DFT results

Task: estimate the optB88-vdW//rev-vdW-DF2 result for the reaction AlCl3I* → AlCl2I* + Cl* on Al-terminated θ-CuAl2(001) (remark: this method puts whole depositions too far uphill).
Answer: reaction energy (each species adsorbed separately) -0.19 eV

Task: estimate the PBEsol on rescaled r²SCAN geometries result for interstitial F in tetragonal Ti<sub>2</sub>N in P4<sub>2</sub>/mnm (in equilibrium with HF and H<sub>2</sub> at 1 bar each, compound phases excluded) (remark: not checked against measurements).
Answer: log10 of the solubility in F atoms per host atom (100 °C) -7.8, log10 of the solubility in F atoms per host atom (400 °C) -6.3 and log10 of the solubility in F atoms per host atom (800 °C) -5.5

Q: What does r²SCAN give for an O atom (bonded to 3 Ga; 3.31 Å from the defect) at an O vacancy holding one H (charge +1; as H on metal; the missing O was bonded to 3 Ga; nearest metals Ga at 1.8 Å, Ga at 2.0 Å, Ga at 2.9 Å, Ga at 3.0 Å and Ga at 3.4 Å) in amorphous Ga<sub>2</sub>O<sub>3</sub> (remark: such values missed their lab check; a learned potential made the glass)?
A: The quadrupole coupling C_Q of ¹⁷O is 5.85 MHz and the field-gradient asymmetry η is 0.39.

Q: What does r²SCAN+rVV10 give for the reaction Si-CH3 + CH3OH → Si-OCH3 + CH4 of one molecule with one Si-CH3 bond in organosilicate glass (SiCOH) with CH3/Si = 2/3 (Si<sub>27</sub>C<sub>18</sub>O<sub>45</sub>H<sub>54</sub> model) (before the molecule arrives at one representative 1.83 Å Si–C bond, attacked Si coordinated by 3 O and 1 C, leaving C by 3 H and 1 Si at 109°, 111° and 112° to that bond) (remark: the glass is a bond-switching model)?
A: The Bader charge of the attacked Si is 3.16 e and the Bader charge of the leaving C is -0.78 e.

Task: estimate the HSE06 at r²SCAN's lattice result for a defect pair of a substitutional Al impurity at the Si site and a substitutional C impurity at the Si site in α-quartz SiO<sub>2</sub> in P3<sub>2</sub>21 (defect charge 0, C1 point symmetry).
Answer: bond length C-O (the shortest at the defect) 1.236 Å

Q: What does r²SCAN give for an O atom (bonded to 2 Ga and 2 Zn; 3.23 Å from the defect) at an O vacancy holding one H (charge -1; as H on metal; the missing O was bonded to 4 Zn; nearest metals Zn at 1.4 Å, Zn at 1.6 Å, Zn at 1.8 Å, Zn at 2.2 Å and Zn at 3.6 Å) in amorphous gallium zinc oxide with an atomic Ga:Zn ratio of 1:5 (remark: such values missed their lab check; a learned potential made the glass; metals trap two of the electrons, and in HSE06 such forms are almost never as stable as charge +1)?
A: The quadrupole coupling C_Q of ¹⁷O is 2.30 MHz and the field-gradient asymmetry η is 0.86.

Task: estimate the ωB97M-V//r²SCAN+rVV10 result for the reaction Al* + 3 F* + 2 HBr(g) → Al vacancy + AlFBr2(g) + 2 HF(g) at a top Al atom (originally bonded to 3 O and 3 F) on fluorinated α-Al2O3(0001), with 15.3 F per nm² (1.37 nm² cell) (remark: r2SCAN+rVV10 missed its lab check on which materials etch).
Answer: overall reaction energy per atom removed 5.10 eV

Q: What does r²SCAN give for diffusion of the Al vacancy along the Σ3 (112)[1-10] symmetric tilt grain boundary in L12 Al3Sc (remark: not checked against measurements)?
A: The segregation energy from the same defect in bulk Al3Sc (negative if bound) is -0.37 eV.